Simulation summary

O6Sc2W (P4_2/mnm) was studied in r²SCAN, quasi-harmonic to first order, where its mean linear thermal expansion coefficient at 300 K from r2SCAN equals 4.8 ppm/K, its average linear thermal expansion coefficient from 300 to 1000 K calculated with r2SCAN equals 6.1 ppm/K, its Grüneisen γ (300 K, r²SCAN) equals 1.06 and its (∂P/∂T)_V at 300 K (r2SCAN) equals 2.80 MPa/K.
Be5Cu2Ni5Zn2 (Pmm2) was studied in r²SCAN, where its atomic volume equals 9.8 A^3/atom.
Al3Gd2Mn (P6_3/mmc) was studied in r²SCAN, where its G-modulus equals 63 GPa and its Young's modulus E equals 147 GPa.
Within r²SCAN+rVV10, Co5Ge5Hf3Li3Ta2 (C2) is found to have a formation enthalpy of -0.48 eV atom⁻¹.
the (101) Cd2ISb surface (I-42d) was studied in r²SCAN+rVV10, where its surface energy σ equals 0.31 J m-2.
Within r²SCAN+D4, I8Li7 (Cm) is found to have a ρ of 4.09 g/cm³ and an E_hull (compound itself excluded from the hull) of 32 meV/atom.
Ca2LiOSb (P4/mmm) was studied in HSE06, where its HSE06 conduction-band complexity factor equals 1.3, its m_e* (HSE06, lightest direction) equals 0.10 mₑ, its HSE06 conduction-band effective mass in the heavy-mass direction equals 0.40 mₑ, its minimum vertical separation between the two lowest conduction bands near the CBM (HSE06) equals 1.34 eV, its assured Fermi surface complexity factor for electrons from HSE06 equals 1.3 and its assured electron density-of-states effective mass (HSE06) equals 0.23 mₑ.
Within Boltzmann equation in the hybrid HSE06, CrLiNiO8P2 (Cm) (temperature: 300) is found to have an average phonon broadening relative to mode frequency at 300 K from the BTE with the HSE06 hybrid functional of 2.03 % and an off-diagonal share of the lattice thermal conductivity at 300 K in an HSE06 BTE calculation of 4.58 %.
AlFe2 (P-3m1) was studied in r²SCAN, where its calculated E_g equals 0.00 eV.
Within r²SCAN, the (110) AsNa4Sc surface (I4/mmm) is found to have a surface energy σ of 0.34 J m-2.
NiCo2(AsO4)2 (P21/c) was studied in HSE06, where its mean free path above which phonons carry half of the heat at 300 K (Boltzmann transport, HSE06) equals 23.4 nm and its HSE06-BTE ratio of four-phonon to total scattering for heat-conducting modes at T = 300 K equals 7.0 %.
the (010) Cs2P7Tl surface (Cc) was studied in r²SCAN+rVV10, where its surface energy σ equals 0.24 J m-2.
HgTaHS2 (R3m) was studied in r²SCAN+rVV10, where its formation enthalpy equals -0.79 eV atom⁻¹.
BeI12Zr6 (R-3) was studied in r²SCAN, where its magnetic moment per atom equals 0.00 Bohr magnetons per atom.
Within Boltzmann equation in PET-MAD, on a structure that the potential relaxed and DFT didn't, CdGa2P4Si (I-4) (temperature: 300) is found to have an orientationally averaged κ_ph at T = 300 K from the BTE with MLIP force constants of 17.79 W/mK, a largest principal value of the lattice thermal conductivity tensor at 300 K (machine learning interatomic potential, phonon BTE) of 18.81 W/mK, a κ_L along the lowest-κ direction at 300 K (MLIP, BTE) of 15.74 W/mK, a lattice thermal conductivity anisotropy ratio κ_max/κ_min at 300 K (BTE, machine-learned potential) of 1.19, a κ_L,avg (300 K, isotopically pure, BTE, MLIP) of 18.38 W/mK and a mode-averaged relative phonon linewidth ⟨Γ/ω⟩ (MLFF + BTE, 300 K) of 0.81 %.
B2Ta5W4 (Cmmm) (spin-orbit: if heavy) was studied in the Boltzmann equation for a metal (on r²SCAN's electron-phonon coupling, with PBEsol's spin-orbit correction), where its ρ_ph(300 K) from r2SCAN with any SOC correction equals 8.58 μΩ-cm, its electrical resistivity due to phonon scattering at 300 K along the least resistive direction equals 6.32 μΩ-cm, its ρ_max/ρ_min over crystal directions equals 3.43, its electronic mean free path ℓ at T = 300 K from r²SCAN, with any spin–orbit coupling correction included equals 17.3 nm, its Drude relaxation time at 300 K (r2SCAN, with any spin-orbit correction) equals 20.3 fs and its r2SCAN square-wire resistivity ρ (w = 8 nm, T = 300 K, any SOC correction included) equals 17.1 μΩ-cm.
LiBe3Al4B4 (P-43m) was studied in r²SCAN, where its formation enthalpy equals -0.07 eV atom⁻¹.
the (10-17) C10Mo4Sc4TaTi surface (R3m) was studied in r²SCAN, where its surface energy σ equals 2.33 J m-2.
KW2SbO8 (P1) was studied in r²SCAN+rVV10, where its formation enthalpy equals -2.16 eV atom⁻¹.
Mn3H2F8 (C2/m) was studied in r²SCAN+U (remark: the magnetic order is undecided), where its magnetic moment per atom equals 0.38 Bohr magnetons per atom.
Within r²SCAN, AsGaNi14 (P4/mmm) is found to have a ρ of 9.25 g/cm³, an E_hull (compound itself excluded from the hull) of 45 meV/atom, a cohesive energy per atom of 4.51 eV atom⁻¹ and a DOS at E_F of 1.18 per eV per atom.
ordered Ge0.5Si0.5S2 (I-4) was studied in TASK, where its calculated E_g equals 3.29 eV.
Within PBEsol, GaMg3N (Pm-3m) is found to have a magnetic moment per atom of 0.00 Bohr magnetons per atom.
Within r²SCAN, Al4BeS7 (Cc) is found to have a formation enthalpy of -1.24 eV atom⁻¹.